DFT results

- ClF5K2Te in P2_1/c: r2SCAN meta-GGA field gradient Vzz (Te) -38.6 ×10²¹ V/m², field gradient's asymmetry (Te) 0.05, field gradient Vzz (Cl) 0.63 ×10²¹ V/m², field gradient's asymmetry (Cl) 0.66, quadrupole coupling size (Cl) 1.24 MHz, highest NQR line (Cl) 0.665 MHz
- NaH2ICl8 in C2/m: r2SCAN+rVV10 volume 24.5 Å³ per atom